Simulation summary

YGaSi (P3m1) by r2SCAN meta-GGA => volume 20 Å³ per atom
Cr2Mn3Ga (P4/mmm) by r2SCAN meta-GGA => mean interband ε2 from 800 to 2500 nm 30
LaPd2Ge2 (I4/mmm) by r2SCAN meta-GGA => electrons per atom (filled shells, Ge 4s) 1.4, band centre from the Fermi level (filled shells, Ge 4s) -8.94 eV, electrons per atom (filled shells, Ge 4p) 2.8, band centre from the Fermi level (filled shells, Ge 4p) -3.08 eV
TiFe4Si3 (P4/mmm) by r2SCAN shifted to the HSE06 gap => refractive index at long wavelengths 4.79, electronic permittivity 22.9, refractive index at 589 nm 4.99, birefringence at long wavelengths 0.390, birefringence at 589 nm 1.455, onset of direct absorption at 1 per μm 1.13 eV